Formula  Space group  Case  Theory  Work function φ [eV]
NdRh2P2(001) slab  P4/nmm  top layer P, then 2 Rh  r²SCAN  4.81
A15 triniobium germanide  -  (100) face, outermost layer a half layer of Nb, subsurface Nb<sub>2</sub>Ge  r²SCAN  3.75
NaZn13-type LaCu<sub>13</sub>  -  (111) face, outermost layer 3 Cu, subsurface Cu  r²SCAN  4.33
La<sub>5</sub>Ru<sub>2</sub>  C2/c  (100) face, outermost layer La, subsurface Ru  r²SCAN  2.56
Ca2Pd2Ga  C2/c  (001) surface, ending in half a plane of Ga over Ca  r²SCAN  3.03
Ta<sub>4</sub>Fe<sub>4</sub>Si<sub>7</sub>  I4/mmm  (101) face, outermost layer a half layer of Fe, subsurface TaSi<sub>3</sub>  r²SCAN  4.41
Ni3P2  C2/m  (201) surface, ending in Ni over P  r²SCAN  4.83
DyCr<sub>2</sub>Si<sub>2</sub>  I4/mmm  (001) face, outermost layer Dy, subsurface Si  r²SCAN  2.82